Computed values

a C15 Mo2Zr(211) slab was studied in r²SCAN, where its surface energy equals 2.82 J/m². BiYCaSe4 [P2/m, #10] was studied in HSE, where its net moment equals 0.00 μB per atom. Fe2NiP [I-4] was studied in r²SCAN, where its density equals 7.52 g/cm³, its energy above competing phases equals 19 meV/atom, its cohesive energy equals 4.66 eV/atom and its states at Fermi level equals 0.57 per eV per atom. The (10-11) surface of La3Rh2 [R-3] was studied in r²SCAN, where its surface energy equals 0.76 J/m².